## hafnium dodecaboride (space group Fm-3m), C_{B}, with 8.33% carbon
PBEsol results
density of states within about 0.4 eV of the Fermi level: 0.116 states/eV per atom

## Sr6Au9Ag3Al10Cd2 (space group P2), near pair
HISS results
density of states within about 0.4 eV of the Fermi level: 0.390 states/eV per atom

## MnCoGa2 (space group P4/mmm), Vac_{Co} (q = 0), 32-atom simulation cell
r2SCAN results
remark: doubtful
density of states within about 0.4 eV of the Fermi level: 0.522 states/eV per atom
spin polarisation near the Fermi level: -13.12 %
net spin moment of the cell: 21.83 μB
largest spin moment on one atom: 3.450 μB

## Ba6Sr5Ca (space group C2/m)
r2SCAN results
density of states within about 0.4 eV of the Fermi level: 1.517 states/eV per atom

## FrPbSb (space group C2/m), Bi_{Sb}, 1/12 substitution
HSE06 results
density of states within about 0.4 eV of the Fermi level: 0.140 states/eV per atom

## MgSc4Zr (space group P4/mmm), Nb_{Sc} (next to 8 Sc and 4 Zr), 1/16 substitution
PBEsol results
density of states within about 0.4 eV of the Fermi level: 1.377 states/eV per atom

## ordered Zr0.5Ti0.5TaN2 (space group Pmm2), Mo_{Ti}, 1/4 substitution
r2SCAN results
density of states within about 0.4 eV of the Fermi level: 0.330 states/eV per atom

## TiSnSe4 (space group P-1), Hf_{Sn}, 1/4 substitution
r2SCAN+D3(BJ) results
remark: doubtful: the cells may differ in a second way, such as a distortion that only some of them made, so their differences needn't come from the stated change
density of states within about 0.4 eV of the Fermi level: 0.230 states/eV per atom

## BaMg2LaCo (space group P4/mmm)
r2SCAN results
density of states within about 0.4 eV of the Fermi level: 0.679 states/eV per atom

## Au4In4Sn3Sb (space group P1), neutral Au vacancy (next to 5 In and 3 Sn), 36-atom cell
r2SCAN results
density of states within about 0.4 eV of the Fermi level: 0.380 states/eV per atom

## CrTiHfN3 (space group P3m1), Vac_{Ti} (q = 0), 24-atom simulation cell
LDA results
remark: not the ground state
density of states within about 0.4 eV of the Fermi level: 0.403 states/eV per atom
spin polarisation near the Fermi level: 14.69 %
net spin moment of the cell: 9.437 μB
largest spin moment on one atom: 2.303 μB

## PtAgCu2 (space group P4/mmm), Ni_{Ag}, 1/8 substitution
PBEsol results
density of states within about 0.4 eV of the Fermi level: 0.505 states/eV per atom